Simulation summary

Mg4Zn3O7 (R3m), -4.5% biaxial strain in the (11-20) plane, other dimensions held; DFT-PBEsol; hole mass (harmonic mean over directions) 1.192 m_e; energy relative to the unstrained cell 57.13 meV/atom; mean in-plane stress, positive in tension -23.32 GPa
PdPbCl6 (R-3m); r2SCAN+rVV10; hole mass (harmonic mean over directions) 1.790 m_e
MgZnO2 (C2/m), -1.5% biaxial strain in the (001) plane; DFT-r2SCAN (remark: doubtful); hole mass (harmonic mean over directions) 1.074 m_e
In2SnGeO7 (Cm); SG4; hole mass (harmonic mean over directions) 2.099 m_e
C5H3At2N (Fmm2); r2SCAN+D3(BJ); hole mass (harmonic mean over directions) 0.946 m_e; shear modulus (Hill average) 4.76 GPa; Young's modulus (Hill average) 12.50 GPa; Poisson's ratio (Hill average) 0.313
LaTlS2 (R-3m), on the lattice of LaTlSe2; mBJ; hole mass (harmonic mean over directions) 0.615 m_e
C4H24F12N12Zr2 (P-1); DFT-PBEsol (remark: doubtful); hole mass (harmonic mean over directions) 6.261 m_e
GaBr2I (C2/m), at 2 GPa; HLE16 (remark: doubtful); hole mass (harmonic mean over directions) 3.935 m_e
ordered AuAlS1.5Te0.5 (C2); PBEsol+D3(BJ); hole mass (harmonic mean over directions) 0.566 m_e
ordered RbTe0.5Se0.5S2 (P1), -1.2% uniaxial strain along [001]; DFT-PBEsol (remark: doubtful); hole mass (harmonic mean over directions) 1.222 m_e
KZnInCl6 (P312); DFT-PBEsol (remark: doubtful); hole mass (harmonic mean over directions) 2.454 m_e
wurtzite GaP (P63mc), +1.5% shear strain between [1-100] and [0001]; DFT-r2SCAN; hole mass (harmonic mean over directions) 0.281 m_e; energy relative to the unstrained cell 0.669 meV/atom; shear stress 0.715 GPa [observed: unstrained GaP (cubic, F-43m): hole mass = 0.6 m_e]
Sb2S2Se (R-3m); r2SCAN+D4 (remark: doubtful); hole mass (harmonic mean over directions) 1.111 m_e
NaO2Cl (Cmcm); DFT-r2SCAN; hole mass (harmonic mean over directions) 2.186 m_e
InAl7As8 (Pmm2); PBEsol+D3(BJ) (remark: doubtful); hole mass (harmonic mean over directions) 0.228 m_e
AlBN2 (Aem2); DFT (LDA); hole mass (harmonic mean over directions) 0.985 m_e
C4MnNS5 (C2/c); rVV10; hole mass (harmonic mean over directions) 2.565 m_e
LuCuO2 (R-3m); AM05 (remark: doubtful); hole mass (harmonic mean over directions) 1.049 m_e
Pb3O4 (Pbam), -0.5% uniaxial strain along [100]; SOGGA11; hole mass (harmonic mean over directions) 0.720 m_e
PbHg2SSe2 (Cmc21); mBEEF (remark: doubtful); hole mass (harmonic mean over directions) 0.944 m_e
Sr2NbN3 (C2/c), +2% biaxial strain in the (001) plane; DFT-PBEsol; hole mass (harmonic mean over directions) 1.962 m_e; energy relative to the unstrained cell 5.778 meV/atom; mean in-plane stress, positive in tension 2.696 GPa
Rb2PdH6 (Fm-3m), +1% biaxial strain in the (001) plane, other dimensions held; DFT-PBEsol (remark: doubtful); hole mass (harmonic mean over directions) 2.235 m_e
InO (Immm); r2SCAN-L; hole mass (harmonic mean over directions) 0.194 m_e
Sr4ZnO5 (I4/m); MVS (remark: doubtful); hole mass (harmonic mean over directions) 1.493 m_e
cubic perovskite potassium metatantalate, +1% biaxial strain in the (110) plane; r2SCAN-L (remark: doubtful); hole mass (harmonic mean over directions) 1.575 m_e
Be2Mg3Se2Te3 (R3m), +2% biaxial strain in the (0001) plane; DFT-PBEsol; hole mass (harmonic mean over directions) 0.452 m_e; energy relative to the unstrained cell 5.100 meV/atom; mean in-plane stress, positive in tension 1.556 GPa
CaC2 (calcium dicarbide) (I4/mmm), -3.6% biaxial strain in the (110) plane, other dimensions held; WC; hole mass (harmonic mean over directions) 1.784 m_e
AsOF (P21); rev-vdW-DF2; hole mass (harmonic mean over directions) 1.868 m_e
rutile tin(IV) oxide, -3% biaxial strain in the (100) plane; DFT-PBEsol; hole mass (harmonic mean over directions) 2.521 m_e; energy relative to the unstrained cell 17.66 meV/atom; mean in-plane stress, positive in tension -7.728 GPa
LaTaN2O (Fmmm), +1.5% uniaxial strain along [100]; DFT-r2SCAN (remark: doubtful); hole mass (harmonic mean over directions) 2.399 m_e
Sr3Bi2O8 (R-3m); DFT (LDA) (remark: doubtful); hole mass (harmonic mean over directions) 4.133 m_e
C10H12N4O5Se (P1); TASK (remark: doubtful); hole mass (harmonic mean over directions) 4.951 m_e